Calculated properties

Formula & Space group & System & Functional & Computed energy band gap [eV] & expt. \\
\hline
NiPd3 & P6_3/mmc & - & SCAN+rVV10 & 0.0 & - \\
BiSc5 & Cmmm & (010) facet, 13.9 Å film & HISS & 0.0 & - \\
PdAg2F4 & - & (010) slab, about 9 Å thick (on the ordered crystal's own axes), with Cl for the outermost F & HSEsol & 2.9 & - \\
In8La2Sr3Ba3 & I4/mmm & - & r2SCAN meta-GGA & 0.0 & - \\
V4Mn7TiZr4 & I4mm & - & DFT (PBEsol) & 0.0 & - \\
Hg3SnS4 & P-43m & - & HSE06 hybrid DFT & 1.0 & - \\
AuBaGe & P-6m2 & (11-20) facet, 8.9 Å film & HSE06 hybrid DFT & 0.0 & - \\
Ga2CaSr & - & (010) slab, about 8 Å thick (on the ordered crystal's own axes) & DFT (PBEsol) & 0.0 & - \\
CaYPt2 & - & (110) film, about 10 Å thick (on the ordered crystal's own axes), with Cd for the outermost Ca & HSE06 hybrid DFT & 0.0 & - \\
NiNdSb2 & P4/nmm & (100) facet, 4.3 Å film & PBEsol+SOC & 0.0 & - \\
SrCuO4 & P-1 & - & HSE06 hybrid DFT & 2.5 & - \\
PtTa & P4/nmm & (110) facet, 7.1 Å film & SCAN+rVV10 & 0.0 & bulk PtTa (phase not stated): band gap 0 eV (a metal, no gap) \\